Calculations on an isolated sheet of Se6Sn2Ti (space group R-3, #148) (2 layers) with PBE+D3(BJ) yield a workfunction of 5.9 eV.
Calculations on AlSb (space group F-43m) with PBE+D3 yield a bulk modulus B0 of 54 GPa. Measurements on it find a bulk modulus of 58.17 GPa.
With rev-vdW-DF2, we obtain for an isolated sheet of 3R-MoSe2 (3 layers) (remark: doubtful) an electron affinity (EA) of 4.2 eV.
Calculations on neutral Ga on the Be site in Be2GaTi3 (space group P-3m1, #164) (36-atom cell, from the pure elements) with r2SCAN yield a formation energy E_f of -0.4 eV.
Calculations on an isolated sheet of 1T-HfS2 (1 layer) with LAK yield an ionization potential (IP) of 6.9 eV.
Calculations on a film, in (101) orientation, of As2BaCu2 (about 8 Å thick (on the ordered crystal's own axes), with P for the outermost As) with LDA yield a workfunction of 4.5 eV.
With RPBE, we obtain for an isolated sheet of AsFeTe3 a magnetic moment per atom of 0.1 μ_B/atom.
Calculations on the (0001) surface of alpha-quartz SiO2 (space group P3121) (9.1 Å film) with r2SCAN yield an electron affinity (EA) of 4.4 eV. Experimentally, SiO2 (amorphous) has an electron affinity of 0.9 eV (300 K, approximate).
With PBEsol, we obtain for a (111) film of Au (about 12 Å thick, with Fe for the outermost Au) a magnetic moment per atom of 1.2 μ_B/atom.
Calculations on Sc2Al2SiO8 (space group Cm) with PBE yield a mean atomic volume of 11 Å³ per atom.
Calculations on a Zn substitutional on B in β-B2CaH8 (space group P4_2/m, #84) (25% Zn) with PBEsol yield a c of 4.184 Å, an average of the 4 shortest interatomic distances from the doping site of 1.759 Å and a per-atom volume change ΔV/V0 of 7.099 %.
With RPBE, we obtain for Hf2Si8TaZr (space group C222, #21) a near-Fermi-level density of states (DOS, window half-width ≈ 0.4 eV) of 0.250 states/eV per atom.
Calculations on the AsIn3P2 (11-20) surface (space group P3m1, #156) (4.2 Å film) with PBE yield an electron affinity (EA) of 3.4 eV.
With PBE, we obtain for a neutral vacancy on the Nb sublattice (next to 12 Co and 4 Nb) in Co8Nb3Ti (space group P-4m2, #115) (24-atom cell) a near-Fermi-level density of states (DOS, window half-width ≈ 0.4 eV) of 1.409 states/eV per atom.
With PBE, we obtain for the (001) surface of BaSn (space group Cmcm) (14.2 Å film) (remark: doubtful) a near-Fermi-level density of states (DOS, window half-width ≈ 0.2 eV) of 0.496 states/eV per atom.
With PBE, we obtain for AlPdScZn (space group F-43m, #216) a near-Fermi-level density of states (DOS, window half-width ≈ 0.2 eV) of 0.429 states/eV per atom, an average band velocity magnitude at EF of 5.342 10⁵ m/s, a VRH shear modulus G of 34.06 GPa, a polycrystalline Young's modulus (Hill) of 92.52 GPa, a second-order elastic constant C11 of 129.3 GPa and a second-order elastic constant C12 of 98.52 GPa.
Calculations on tetragonal AsFe2 (space group P4/nmm, #129) with PBE yield a cell parameter a of 3.669 Å, a c of 5.786 Å, a crystal density of 7.955 g/cm3, a mean nearest-neighbour (NN) spacing of 2.405 Å and a shortest nearest-neighbor distance of 2.393 Å. Measurements on it find a = 3.634, c = 5.985 Å (Cu2Sb type).
Calculations on a S substitutional on P in CuAu-ordered AsGa2P (space group P-4m2, #115) (1 in 8) with PBE+D3 yield a substitution energy of 0.4 eV.
Calculations on an isolated sheet of HfS4Sn (space group C2/m, #12) (1 layer) with SevenNet-0 (machine-learned potential) (remark: doubtful: it includes the strain energy of another functional's geometry) yield an enthalpy of formation of -1.0 eV/atom.
With r2SCAN, we obtain for a Ge substitutional on N (site 2 of 2) in β-N4Sn3 (space group P6_3/m, #176) (1 in 16) a calculated maximum bandgap in the neighbourhood of the Fermi energy of 0.358 eV and a calculated HOMO-LUMO gap of 0.000 eV. Measurements on undoped N4Sn3 (γ, spinel, Fd-3m) find a band gap of 1.55 eV.
Calculations on B3N2P (space group Cm) with PBEsol yield a cell parameter a of 10.18 Å, a b-axis length of 2.761 Å and a c of 6.764 Å.
Calculations on the CdPbSSe (11-20) surface (space group R3m, #160) (6.1 Å film) with r2SCAN yield a mean nearest-neighbour (NN) spacing of 2.579 Å, a z_max − z_min of the slab's atomic positions of 5.285 Å and a shortest nearest-neighbor distance of 2.480 Å.
With r2SCAN, we obtain for a Ba substitutional on Na (site 2 of 2) in Na2PS3 (space group C2/m, #12) (1 in 12) a cell parameter a of 6.767 Å, a c of 7.750 Å, an average of the 6 shortest interatomic distances from the doping site of 3.080 Å and a per-atom volume change ΔV/V0 of 4.915 %.
Calculations on a neutral vacancy on the C sublattice (site 5 of 5) in C5HfNb2Ta2 (space group Cm, #8) (30-atom cell) with revPBE yield a near-Fermi-level density of states (DOS, window half-width ≈ 0.4 eV) of 0.338 states/eV per atom.